{"compound": "YHg3", "space_group": "P63/mmc", "method": "r²SCAN+rVV10", "highest plasma frequency ωp in any direction [eV]": 5.24, "plasma frequency anisotropy ωp,max/ωp,mid": 1.0}
{"compound": "LiBeP", "space_group": "P4/nmm", "method": "DFT-r2SCAN", "average effective mass of the heavier carrier [m_e]": 0.39}
{"compound": "Rh6Sn5B2", "space_group": "P-62m", "method": "DFT-r2SCAN", "minimum eigenvalue of the electron-phonon resistivity tensor ρe-ph at 300 K [μΩ cm]": 18.23}
{"compound": "LiGaGe", "space_group": "P63mc", "method": "r²SCAN+rVV10", "calculated energy band gap [eV]": 0.00}
{"compound": "AuI2Br", "space_group": "I4/mcm", "method": "DFT-HSE06", "calculated minimum direct band gap [eV]": 1.09}
{"compound": "V6OsSi", "space_group": "Pm-3", "method": "DFT-r2SCAN", "E_form [eV atom⁻¹]": -0.43}
{"compound": "cubic zirconium dioxide", "space_group": "Fm-3m", "observed": "ZrO2 (cubic, Fm-3m): bulk modulus = 239 GPa (film, nanostructure, nanocrystalline, 5-10 nm grains, stabilizer-free, derived from indentation, nanoindentation)", "method": "r²SCAN+rVV10", "B0 [GPa]": 262}
{"compound": "GaSi3P", "space_group": "Pmn21", "method": "G0W0 with spin-orbit coupling", "calculated energy band gap [eV]": 1.56}
{"compound": "Mo3Zn2C", "space_group": "P4132", "method": "DFT-r2SCAN", "minimum anti-site pair energy [eV]": 1.55}
{"compound": "B3AsSe6", "space_group": "R-3", "method": "r²SCAN with independent particles and HSE06's gap, at 589 nm", "Δn at 589 nm (for hν < direct Eg)": 0.341, "real part of the refractive index at 589 nm (provided the direct gap exceeds the photon energy)": 2.25}
{"compound": "PbHgP2Se6", "space_group": "P-1", "method": "DFT-r2SCAN", "remark": "without LO-TO splitting", "highest-frequency Γ mode without LO–TO splitting [1/cm]": 477}
{"compound": "YPaAl2C3", "space_group": "Pmn21", "method": "DFT-r2SCAN", "E_form [eV atom⁻¹]": -0.46}
{"compound": "CaPb2Br6", "space_group": "P-62m", "method": "r²SCAN+rVV10", "remark": "without LO-TO splitting", "highest-frequency Γ mode without LO–TO splitting [1/cm]": 176}
{"compound": "dysprosium oxytelluride", "space_group": "C2/c", "method": "a learned potential", "energy difference E(lowest other structure found) − E(crystal) with both relaxed by an ML potential instead of DFT [meV atom⁻¹]": 6}
{"compound": "Cs2LiNbO4", "space_group": "Cmc21", "method": "DFT-r2SCAN", "mass per unit volume [g/cc]": 4.37, "formation energy ΔEcp relative to the most competing phases [meV atom⁻¹]": -1, "E_coh [eV atom⁻¹]": 5.05}
{"compound": "Ag3O", "space_group": "R-3", "method": "DFT-r2SCAN", "mass per unit volume [g/cc]": 9.23, "formation energy ΔEcp relative to the most competing phases [meV atom⁻¹]": 43, "E_coh [eV atom⁻¹]": 2.95, "total DOS at the Fermi energy [per eV per atom]": 0.15}